First-principles data

When *MoF6 → *MoF5 + *F on Mo(110) predosed with aluminum to 14.3 atoms nm⁻² (1.12 nm² cell) is calculated with harmonic transition-state theory on rev-vdW-DF2 (remark: this method missed its lab check on clean surfaces' barriers; the saddle is mainly another motion than the bond's breaking; may be too fast, as any rise to the separated fragments isn't counted), the log10 of the reaction probability per collision from the gas (300 °C) is 0.0.
We ran harmonic transition-state theory on optB88-vdW//rev-vdW-DF2 on the reaction Ru(C6H6)(chd)* → Ru(cyclo[CCHCHCHCHCH])(chd)* + H* on Ru(10-15) precovered with 11.8 H per nm² (1.69 nm² cell, chd: 1,3-cyclohexadiene) (remark: the same calculation in rev-vdW-DF2 missed its lab check on clean surfaces' barriers; may be too fast, as any rise to the separated fragments isn't counted) and found that its log10 of the reaction probability per collision from the gas (300 °C, if the layer doesn't block it) is 0.0.